First-principles data

| Compound | Case | Functional | Remark | Result |
|---|---|---|---|---|
| clean Ru(0001) surface | reaction [C7H5O]* + Hf(NMe2)4 → NMe2* + [C7H5O]Hf(NMe2)3* (Hf(NMe2)4 = tetrakis(dimethylamido)hafnium) at a full inhibitor layer of benzaldehyde (bound by benzaldehyde → C7H5O* + ½ H2; 2.5 per nm²), less one molecule per cell,, 1.57 nm² of surface per supercell | optB88-vdW//r2SCAN+rVV10 | not checked against measurements | reaction energy (from the separated reactants to the adsorbed products) -1.83 eV |
| the reaction CH3C* → CH3* + C* on Mo(110) | - | RPBE//rev-vdW-DF2 | not checked against measurements | reaction energy (each species adsorbed separately) 0.25 eV |
| AlHF2* dissociation to AlF2* + H* at the (111) surface of iridium | - | optB88-vdW//rev-vdW-DF2 | this method puts whole depositions too far uphill; a bond is so stretched that an adsorbate may be little more than its pieces | reaction energy (each species adsorbed separately) 0.12 eV |